Simulation summary

W [Im-3m] by HSE -> N(E) within ~0.2 eV of E_F 0.284 states/eV per atom, mean Fermi speed 10.27 10⁵ m/s
MnNiSeS [Pmm2], +2% [010] uniaxial strain by HSE -> N(E) within ~0.2 eV of E_F 0.243 states/eV per atom, mean Fermi speed 6.952 10⁵ m/s
NpCl4 [I41/amd] by PBEsol+SOC (remark: doubtful) -> N(E) within ~0.2 eV of E_F 0.891 states/eV per atom
Y2Ru3Au [R-3m] by SCAN -> N(E) within ~0.2 eV of E_F 0.996 states/eV per atom
Ir2Ni2Ge3Si [Pm], (010) in-plane biaxial strain of +3% by r²SCAN -> N(E) within ~0.2 eV of E_F 0.368 states/eV per atom, strain energy 19.20 meV/atom, average in-plane stress (tensile positive) 6.024 GPa
Rb2IrCl2Br4 [I4/mmm], constrained to the Cs2IrCl2Br4 lattice by GGA-PBEsol -> N(E) within ~0.2 eV of E_F 0.804 states/eV per atom
ZrHfCu [I4mm] by r²SCAN -> N(E) within ~0.2 eV of E_F 0.504 states/eV per atom, mean Fermi speed 3.863 10⁵ m/s, E − E(P4/nmm) -2.59 meV/atom
La2Ni4ZnGa3 [P-4m2] by r²SCAN -> N(E) within ~0.2 eV of E_F 0.775 states/eV per atom
Fe4Pt4Ni [I4/mmm] by HSE -> N(E) within ~0.2 eV of E_F 0.439 states/eV per atom, near-E_F spin polarization -48.28 %, maximum site-projected spin moment 3.461 Bohr magnetons
La3SnN2 [I4/mmm], at 1 GPa by HSE -> N(E) within ~0.2 eV of E_F 0.341 states/eV per atom
FeS (iron(II) sulfide) [P6_3/mmc] by WC -> N(E) within ~0.2 eV of E_F 1.042 states/eV per atom, mean Fermi speed 2.559 10⁵ m/s
Nb2Ti3V4 [P-3m1] by HSE -> N(E) within ~0.2 eV of E_F 0.754 states/eV per atom
BaCu2Sb2 [P4/nmm] by GGA-PBEsol -> N(E) within ~0.2 eV of E_F 0.349 states/eV per atom
MgCo2 [Fd-3m], noncoplanar tetrahedral spin state by LDA -> N(E) within ~0.2 eV of E_F 1.614 states/eV per atom, maximum site-projected spin moment 0.506 Bohr magnetons, energy relative to the state initialized with parallel spins 66.56 meV per Co atom
Rh2GeAs [Pmc2_1] by r²SCAN+SOC -> N(E) within ~0.2 eV of E_F 0.173 states/eV per atom
CoNiAl3 [Imm2], (100) in-plane biaxial strain of -0.5% by r²SCAN -> N(E) within ~0.2 eV of E_F 0.576 states/eV per atom, strain energy 0.641 meV/atom, average in-plane stress (tensile positive) -1.475 GPa